{"compound": "CsK2Ho(PO4)2", "space_group": "P-3m1", "system": "Mg on Ho's site", "method": "r2SCAN with HSE06 band edges", "remark": "further charges may be stable", "number of unpaired electrons outside 4f shells in charge state 0": 1, "number of unpaired electrons outside 4f shells in charge state -1": 0.00}
{"compound": "Y2CuFeO6", "space_group": "P21/c", "system": "(10-1) surface, ending in 2 O over O, from the bulk band edges", "method": "HSE06 hybrid DFT", "EA [eV]": 4.63}